formula & symmetry & case & theory & remark & result & observed \\
\hline
GeSb2Se2Te2 & - & neutral Ge vacancy in a sheet, 28-atom cell & r2SCAN+rVV10 & doubtful & electron affinity 5.1 eV & - \\
SnHfS4(110) surface & Imma & 5.1 Å thick film & PET-MAD-S 1.6 (machine-learned potential) & - & surface energy 0.5 J/m2 & - \\
InAgLi2 & F-43m & - & r2SCAN+rVV10 & - & density of states within about 0.4 eV of the Fermi level 0.323 states/eV per atom & - \\
ordered Na0.5Li0.5Ta0.5Nb0.5O3 & R3 & - & SevenNet-0 (machine-learned potential) & - & elastic constant C44 41.06 GPa; highest zone-centre vibration of the computed cell 888.4 cm⁻¹; energy of mixing from Li2TaNbO6 and Na2TaNbO6 in the R3 structure 14.17 meV/atom; Poisson's ratio (Hill average) 0.272; longitudinal speed of sound in a polycrystal 5.311 km/s; transverse speed of sound in a polycrystal 2.974 km/s & - \\
β-NaFeO2-type magnesium silicon nitride(010) surface & - & 9.7 Å thick film & PBE0@PBE & - & ionization potential 6.8 eV & - \\
InGaSbP & I212121 & - & GGA-PBEsol & - & mean distance from P to its 4 nearest neighbours 2.470 Å & - \\
ordered AlP0.75As0.25 & R3m & Se-for-P substitution (SeP) (site 2 of 3), 1 out of 12 & LDA & doubtful: it includes the strain energy of another functional's geometry & substitution energy 0.4 eV & - \\
TiNi4SiO8 & F-43m & - & GGA-PBEsol & - & formation energy -1.6 eV/atom & - \\
ordered GaSe0.25S0.75 & P3m1 & Cl-for-S substitution (ClS) (site 2 of 3), 1 out of 12 & PBE+D3 & doubtful: the moment doesn't fit the electron count, so bands are partly filled on this k-mesh & net spin moment of the cell 0.668 μB; largest spin moment on one atom 0.052 μB & - \\
Al4Ni3(001) surface & C2/m & 9.1 Å thick film & LDA & doubtful & density of states within about 0.2 eV of the Fermi level 0.529 states/eV per atom & - \\
PtTiSe3Te & - & As-for-Te substitution (AsTe) in a sheet, x_As = 25% & GGA-PBEsol & - & height between the outermost atoms 3.494 Å; mean distance from the doped site to its 3 nearest neighbours 2.630 Å; change in area per atom -1.662 % & - \\
SnNbSe4 & P2/m & - & LDA & - & density of states within about 0.4 eV of the Fermi level 0.425 states/eV per atom & - \\
silica(010) surface & Cc & 13.2 Å thick film & PBE+D3(BJ) & - & electron affinity 5.1 eV & SiO2 (phase not stated): electron affinity 0.9 eV \\
GaSb & I-4m2 & (100) surface, 13.6 Å film & r²SCAN & - & mean distance to the nearest neighbour 2.796 Å; distance between the film's outermost nuclei 11.09 Å; shortest distance between two atoms 2.777 Å & - \\
pyrite-type silicon diphosphide & Pa-3 & neutral B at an interstitial site (B_i), 24-atom supercell & GGA-PBEsol & - & density of states within about 0.4 eV of the Fermi level 0.108 states/eV per atom & - \\
SRO & Cmcm & neutral missing Ru atom (VRu), 30-atom cell, chemical potentials of the pure elements & vdW-DF & doubtful: it includes the strain energy of another functional's geometry & formation energy 2.6 eV & - \\
WZ indium phosphide(10-10) surface & - & 14.5 Å thick film & GGA-PBEsol & - & electron affinity 4.3 eV & InP (cubic, F-43m): electron affinity 4.4 eV \\
AlY2Si2 & C2/m & neutral missing Si atom (VSi), 35-atom cell, chemical potentials of the pure elements & r²SCAN & - & formation energy 1.9 eV & - \\
Si2GeN4(010) surface & P21/m & 7.4 Å thick film & PBE0@PBE & - & computed smallest direct gap 3.087 eV & - \\
iron & I4/mmm & biaxially strained by +3% in the (001) plane & GGA-PBE & - & density of states within about 0.4 eV of the Fermi level 0.974 states/eV per atom; spin polarisation near the Fermi level 22.93 %; largest spin moment on one atom 2.235 μB & unstrained Fe (γ (fcc), Fm-3m): ordered moment 0.7 μB (for Fe, approximate, metastable γ-Fe at low temperature) \\
scheelite-type zirconium germanate & - & neutral missing O atom (VO), 24-atom cell, chemical potentials of the pure elements & GGA-PBEsol & - & formation energy 4.1 eV & - \\
ordered CdSe0.25Te0.75(010) surface & Cm & 6.9 Å thick film & r2SCAN+D3(BJ) & - & ionization potential 5.8 eV & - \\
yttria(0001) surface & R-3c & 14.9 Å thick film & HSE06@PBE & - & ionization potential 4.7 eV & - \\
HfSiC2 & P3m1 & In-for-Si substitution (InSi) (site 3 of 3), 1 out of 9 & MS2 & - & largest spin moment on one atom 0.102 μB & - \\